First-principles data

Compound  Symmetry  Case  Functional  Formation enthalpy [eV/atom]  observed
cubic strontium fluoride  Fm-3m, #225  fluorite (C1) input geometry  RPA@r2SCAN  -4.20  formation enthalpy -1215 kJ/mol (298 K)